Computed values

* TiN(111), with a full layer of O in the places of the next N, after adsorbing 12.9 Cl per nm², reaction Cl(g) → Cl(surface), lateral cell area of 0.93 nm²: RPBE//r²SCAN+rVV10 (remark: not checked against measurements; a rebuilt layer, which a real surface needn't reach) coverage-averaged reaction energy, 0 → this coverage -2.38 eV
* initially bare bixbyite In2O3(111), after replacing 5.1 O per nm² by S, reaction O(surface) + 1/2 S2(g) → S(surface) + 1/2 O2(g), 1.78 nm² cell: RPBE//r²SCAN+rVV10 (remark: not checked against measurements) coverage-averaged reaction energy, 0 → this coverage 0.74 eV
* monolayer MoS2, after replacing 2.9 S per nm² by O, reaction S(surface) + 1/2 O2(g) → O(surface) + 1/2 S2(g), 1.40 nm² cell: rev-vdW-DF2//r²SCAN+rVV10 (remark: not checked against measurements) coverage-averaged reaction energy, 0 → this coverage -0.50 eV
* initially pristine wurtzite ZnO(10-10) with HF adsorbed at 0.7 nm⁻², reaction HF(g) → HF(surface, split or whole), lateral cell area of 1.34 nm²: HSE06//r²SCAN+rVV10 (remark: not checked against measurements) coverage-averaged reaction energy, 0 → this coverage -1.33 eV
* initially bare AlN(10-10), after replacing 3.2 N per nm² by 3 Cl each, reaction N(surface) + 3/2 Cl2(g) → 3 Cl(surface) + 1/2 N2(g), 0.93 nm² cell: RPBE//r²SCAN+rVV10 (remark: not checked against measurements) coverage-averaged reaction energy, 0 → this coverage -4.96 eV
* hydroxylated β-Ga2O3(010), with 5.8 terminal OH and 5.8 bridging OH per nm², after replacing 0.7 OH per nm² by F, reaction OH(surface) + HF(g) → F(surface) + H2O(g), 1.37 nm² cell: r²SCAN+rVV10 (remark: not checked against measurements) coverage-averaged reaction energy, 0 → this coverage -0.44 eV
* Si(111) with top-site H termination (one H per top Si atom) and 2.6 Br per nm² substituted for H, reaction H(surface) + HBr(g) → Br(surface) + H2(g), lateral cell area of 1.15 nm²: r²SCAN+rVV10 (remark: this method missed its lab check on metals) coverage-averaged reaction energy, 0 → this coverage -0.96 eV, average reaction energy from 0.9 per nm² to this coverage -0.95 eV
* rearranged form of amorphous Al2O3 with F, after adsorbing 5.4 HF per nm², reaction HF(g) → HF(surface, split or whole), 1.11 nm² cell: HSE06//r²SCAN+rVV10 (remark: not checked against measurements; a rebuilt layer, which a real surface needn't reach; one patch of a glass that a learned potential made) coverage-averaged reaction energy, 0 → this coverage -1.18 eV, average reaction energy from 3.6 per nm² to this coverage -1.03 eV
* rearranged form of fluorinated rutile TiO2(110), with terminal F and bridging F, after replacing 3.5 O per nm² by 2 F each, reaction O(surface) + F2(g) → 2 F(surface) + 1/2 O2(g), lateral cell area of 1.15 nm²: HSE06//r²SCAN+rVV10 (remark: not checked against measurements; a rebuilt layer, which a real surface needn't reach; sensitive to the slab's thickness) coverage-averaged reaction energy, 0 → this coverage -4.01 eV
* Cl-substituted m-HfO2(-111), initially bare, with 6.9 O per nm² removed and 2 Cl added for each, reaction O(surface) + Cl2(g) → 2 Cl(surface) + 1/2 O2(g), lateral cell area of 1.31 nm²: r²SCAN+rVV10 (remark: not checked against measurements; a rebuilt layer, which a real surface needn't reach) coverage-averaged reaction energy, 0 → this coverage -0.24 eV
* Al(111) slab, initially bare, with F surface coverage of 3.6 atoms per square nanometre, reaction HF(g) → F(surface) + 1/2 H2(g), lateral cell area of 0.83 nm²: rev-vdW-DF2//r²SCAN+rVV10 (remark: r2SCAN+rVV10 missed its lab check; a rebuilt layer, which a real surface needn't reach) coverage-averaged reaction energy, 0 → this coverage -1.52 eV
* Ni(111) slab, initially bare, with S surface coverage of 6.4 atoms per square nanometre, reaction S(g) → S(surface), lateral cell area of 0.62 nm²: rev-vdW-DF2//r²SCAN+rVV10 (remark: r2SCAN+rVV10 missed its lab check; its electronic state is in doubt) coverage-averaged reaction energy, 0 → this coverage -5.12 eV
* Cu(110) slab, initially bare, with F surface coverage of 1.4 atoms per square nanometre, reaction 1/2 F2(g) → F(surface), lateral cell area of 0.72 nm²: RPBE//r²SCAN+rVV10 (remark: r2SCAN+rVV10 missed its lab check) coverage-averaged reaction energy, 0 → this coverage -2.88 eV
* initially bare W(110), after adsorbing 1.2 O per nm², reaction 1/2 O2(g) → O(surface), 0.85 nm² cell: rev-vdW-DF2//r²SCAN+rVV10 (remark: r2SCAN+rVV10 missed its lab check) coverage-averaged reaction energy, 0 → this coverage -4.31 eV
* Rh(100) slab, initially bare, with O surface coverage of 3.5 atoms per square nanometre, reaction O(g) → O(surface), lateral cell area of 1.15 nm²: rev-vdW-DF2//r²SCAN+rVV10 (remark: r2SCAN+rVV10 missed its lab check) coverage-averaged reaction energy, 0 → this coverage -5.28 eV
* rearranged OH-terminated amorphous InGaZnO4 with 3.4 OH/nm² replaced by F, reaction OH(surface) + 1/2 F2(g) → F(surface) + 1/2 O2(g) + 1/2 H2(g), lateral cell area of 1.16 nm²: RPBE//r²SCAN+rVV10 (remark: not checked against measurements; one patch of a glass that a learned potential made) coverage-averaged reaction energy, 0 → this coverage -0.68 eV
* initially bare Ge(100), with buckled dimers (p(2×2)), after adsorbing 9.4 N per nm², reaction 1/2 N2(g) → N(surface), 1.28 nm² cell: r²SCAN+rVV10 (remark: this method missed its lab check on metals; a rebuilt layer, which a real surface needn't reach) coverage-averaged reaction energy, 0 → this coverage 0.06 eV, average reaction energy from 6.2 per nm² to this coverage -0.05 eV
* α-cristobalite SiO2(101) featuring 4.9 non-geminal silanols per nm², after Cl-for-OH exchange of 2.5 per nm², reaction OH(surface) + HCl(g) → Cl(surface) + H2O(g), lateral cell area of 1.63 nm²: rev-vdW-DF2//r²SCAN+rVV10 (remark: not checked against measurements) coverage-averaged reaction energy, 0 → this coverage 0.17 eV, average reaction energy from 1.2 per nm² to this coverage 0.16 eV
* initially bare monoclinic ZrO2(-111), after replacing 6.8 O per nm² by 2 Cl each, reaction O(surface) + 2 HCl(g) → 2 Cl(surface) + H2O(g), 1.33 nm² cell: HSE06//r²SCAN+rVV10 (remark: not checked against measurements; a rebuilt layer, which a real surface needn't reach) coverage-averaged reaction energy, 0 → this coverage -0.66 eV, average reaction energy from 5.3 per nm² to this coverage 0.25 eV
* initially bare Ir(111), after adsorbing 3.9 Cl per nm², reaction Cl(g) → Cl(surface), 0.76 nm² cell: rev-vdW-DF2//r²SCAN+rVV10 (remark: r2SCAN+rVV10 missed its lab check) coverage-averaged reaction energy, 0 → this coverage -3.12 eV
* 4H-SiC(0001), with one OH on each top Si atom, after replacing 12.2 OH per nm² by F, reaction OH(surface) + 1/2 F2(g) → F(surface) + 1/2 O2(g) + 1/2 H2(g), 0.98 nm² cell: HSE06//r²SCAN+rVV10 (remark: r2SCAN+rVV10 missed its lab check on metals; a rebuilt layer, which a real surface needn't reach; on the hexagonally stacked one of this polytype's two terraces; the starting surface has a lower form) coverage-averaged reaction energy, 0 → this coverage -0.55 eV
* H-terminated Si0.5Ge0.5(100)-(2×1) (one H per dimer atom) after adsorption of 0.8 O atoms/nm², reaction H2O(g) → O(surface) + H2(g), lateral cell area of 1.23 nm²: rev-vdW-DF2//r²SCAN+rVV10 (remark: r2SCAN+rVV10 missed its lab check on metals; a rebuilt layer, which a real surface needn't reach; one random arrangement of the alloy) coverage-averaged reaction energy, 0 → this coverage -1.03 eV
* Mo(110) slab, initially bare, with H surface coverage of 10.7 atoms per square nanometre, reaction H(g) → H(surface), lateral cell area of 0.84 nm²: RPBE//r²SCAN+rVV10 (remark: r2SCAN+rVV10 missed its lab check) coverage-averaged reaction energy, 0 → this coverage -2.87 eV
* initially unpassivated NiAl(110) with bromine adsorbed to an areal density of 8.7 atoms/nm², reaction Br(g) → Br(surface), lateral cell area of 0.92 nm²: rev-vdW-DF2//r²SCAN+rVV10 (remark: r2SCAN+rVV10 missed its lab check) coverage-averaged reaction energy, 0 → this coverage -2.92 eV